Simulation summary

monoclinic ZrO2, Ge_Zr-Sc_Zr complex, charge 0, spin 1/2, about C1 symmetry, nucleus: Zr with 7 O at 2.04 to 2.32 Å, 3.68 Å from the atom with the most spin | r2SCAN on HSE06 geometries (remark: a lower, rearranged state exists; the isotropic part lacks core polarization; in a test radical the isotropic part was over 25% off the all-electron value) | anisotropic component (A∥ − A_iso)/2 of the ⁹¹Zr hyperfine tensor: -1.14 MHz
[Sb(O2)(OH)5]2- (solvent: water), octahedral, singlet, ligand bound by 1 O; ligand, in any protonation state: peroxide | B3LYP-D4/C-PCM with 12 explicit outer waters | average Sb–O(ligand) bond length: 2.047 Å | average Sb–OH bond length: 2.024 Å | total number of HBs donated to the outer solvating waters: 4 | number of hydrogen bonds accepted from outer-sphere water molecules: 10
ferroelectric orthorhombic HfO2, point defect Ti_Hf, charge +2, spin 1, about C1 symmetry, nucleus: Hf with 7 O at 2.02 to 2.28 Å, 2.28 Å from the atom with the most spin | r2SCAN on HSE06 geometries (remark: hardly checked against measurements for such a metal; a lower, rearranged state exists; the electron may be partly the host's own; the isotropic part lacks core polarization) | ¹⁷⁷Hf Fermi contact hyperfine interaction: -6.99 MHz | dipolar ¹⁷⁷Hf hyperfine coupling constant T (A∥ = a_iso + 2T): -0.29 MHz
zircon-type HfSiO4, Si_Hf-Va_Hf complex, charge 0, spin 1, about C1 symmetry, nucleus: O with 1 Si at 1.70 Å and 1 Hf at 2.37 Å, with the most spin | HSE | net p-electron spin within the atom's projector augmented-wave sphere: 0.698 electrons
Mg-doped, O-deficient tetragonal Hf0.75Zr0.25O2 (P42/nmc) with Mg on 3.12% of cation sites and compensating vacancies on 1.56% of O sites, fully relaxed, single Hf23Zr8MgO63 SQS | HSE (remark: not checked against measurements) | calculated E_g (counting any defect levels): 5.93 eV
surface reaction CH3CH(CH3)OH* → CH3CH(CH3)O* + H* over Ru(0001) in the presence of 2.5 adsorbed acac groups per nm², 1.59 nm² cell, acac: acetylacetonate | harmonic transition-state theory on r2SCAN+rVV10//rev-vdW-DF2 (remark: the same calculation in rev-vdW-DF2 missed its lab check on clean surfaces' barriers; the barrier may be too high, as the path starts above the reactants' lowest state; may be too fast, as any rise to the separated fragments isn't counted) | log10 k_fwd (s⁻¹) at 200 °C: 7.1 | log10 k_fwd (s⁻¹) at 300 °C: 8.2 | log10 k_fwd (s⁻¹) at 400 °C: 9.0
gas-phase ligand-exchange reaction Hf(N(CH3)2)4 + Al(CH3)3 → Hf(N(CH3)2)3(CH3) + Al(N(CH3)2)(CH3)2 | collision-limit rate theory on PW6B95-D3(BJ)//ωB97X-D3(BJ) (remark: not checked against measurements; no saddle was found, and the real rate may be far lower; one step's saddle wasn't found in DFT; the pair may be trapped as a complex) | log10 of an upper limit on the rate constant (cm³ molecule⁻¹ s⁻¹) at 100 °C in the high-pressure limit: -10.3 | log10 of an upper limit on the rate constant (cm³ molecule⁻¹ s⁻¹) at 200 °C in the high-pressure limit: -10.1 | log10 of an upper limit on the rate constant (cm³ molecule⁻¹ s⁻¹) at 300 °C in the high-pressure limit: -9.9 | log10 of an upper limit on the rate constant (cm³ molecule⁻¹ s⁻¹) at 400 °C in the high-pressure limit: -9.8
rhombohedral LaAlO3 (R-3c), Ga on La's site | G0W0@r2SCAN + r2SCAN relaxation energies (remark: r2SCAN misplaces the host's 4f levels; the host's gap may be too narrow; not converged with the cell's size; not checked against measurements) | transition level ε(0/2−) measured from the VBM: 3.39 eV
reaction Al(EtCp)Cl2* → Al(EtCp)Cl* + Cl* on Al/Co-terminated CoAl(110) | RPBE//rev-vdW-DF2 (remark: an adsorbate's ring lies on the surface, and has nearly left its metal) | forward activation barrier from the adsorbed reactant: 0.11 eV
a-In-Zn-O (cation ratio In:Zn = 1:2), O atom (of a hydroxyl; neighbours Zn at 2.05 Å (which has 4 O), Zn at 2.12 Å (4 O), In at 2.25 Å (6 O); H at 0.971 Å; 0.97 Å from the defect) at interstitial H (charge +1; as a hydroxyl; nearest metals Zn at 2.4 Å, Zn at 2.5 Å, In at 2.7 Å, In at 2.7 Å and Zn at 3.0 Å), broadened by 1 eV, energy scale aligned to the experimental peak of ZnO | LAK with a full core hole on r2SCAN geometries (remark: not checked against measurements; a learned potential made the glass) | oxygen K-edge photoabsorption cross section at peak 1 of 3: 1.62 Mb | O K-edge XAS intensity at the top of peak 2 of 3 (as a cross section): 0.77 Mb | O K-edge absorption cross section at the 3rd of 3 peaks: 0.46 Mb
protolytic elimination of CH3OH from Hf(CH3O)3(NH2) + NH3 to form Hf(CH3O)2(NH2)2 in the gas phase | ωB97M-V//ωB97X-D3(BJ) | Eckart tunnelling factor κ at 100 °C for the highest TS: 1 | Eckart tunnelling factor κ at 200 °C for the highest TS: 1 | Eckart tunnelling factor κ at 300 °C for the highest TS: 1 | Eckart tunnelling factor κ at 400 °C for the highest TS: 1
O vacancy near the amorphous La2O3/amorphous HfO2 interface, site in the amorphous La2O3 film, 5.8 Å off interface 2, CN = 4 (La) | HSE (remark: one site in one model; a lower electronic state wasn't relaxed; includes a wider rearrangement of the stack; not converged with the cell's size; a lower structure may be missing; this method missed its lab check) | U_eff = E(q+1) + E(q−1) − 2E(q) at q = +1: 0.38 eV
amorphous In-Ga-Zn-O (In:Ga:Zn = 10:1:1), O atom (neighbours Ga at 1.82 Å (which has 4 O), In at 2.08 Å (4 O), In at 2.17 Å (5 O); 2.42 Å from the defect) at an O vacancy (charge +2; the missing O was bonded to 3 In and 1 Ga; nearest metals Ga at 2.2 Å, In at 2.3 Å, In at 2.8 Å and Ga at 3.9 Å) | HSE06 ΔSCF on r2SCAN geometries (remark: not checked against measurements; a learned potential made the glass; includes a lasting rearrangement of the glass; without the cell's charged background, about 0.2 eV higher per unit of positive charge) | O 1s chemical shift in binding energy, referenced to the average of all O sites in the defect-free film: 0.64 eV
SiH2I2(ads) → SiH2I(ads) + I(ads) on Si-terminated CoSi2(111), PF3-precovered at 1.8 nm⁻², slab cell with a surface area of 1.12 nm² | rev-vdW-DF2 | stretched Si-I bond length in the TS geometry (bond breaking): 2.67 Å | transition-state imaginary-mode wavenumber with immobile slab atoms, sign dropped: 97 cm⁻¹ | net atomic Bader charges summed over the adsorbate in the transition state: -0.04 e | zero-point energy correction to the forward activation energy: -0.04 eV
a-In-Ga-O (cation ratio In:Ga = 1:5), In atom (bonded to 6 O; to 5 O without the defect; 2.49 Å from the defect) at an O vacancy (charge +2; the missing O was bonded to 1 In and 2 Ga; nearest metals Ga at 2.1 Å, Ga at 2.4 Å, In at 2.5 Å, Ga at 3.6 Å and Ga at 3.6 Å) | HSE06 on r2SCAN geometries (remark: such values missed their lab check, which had only other elements; a learned potential made the glass; includes a lasting rearrangement of the glass) | ¹¹⁵In NQCC (C_Q): -291 MHz
excess Co atom dissolved in P-doped SiO2 glass with P:Si of 1:8, charge +1, Fermi level at the gap centre, ⟨lowest-energy site⟩ averaged over the simulation cells | r²SCAN (remark: not checked against measurements; the glass is a bond-switching model) | solution energy referenced to bulk Co: 2.01 eV | formation energy with μ_Co set to the energy of an isolated Co atom: -2.61 eV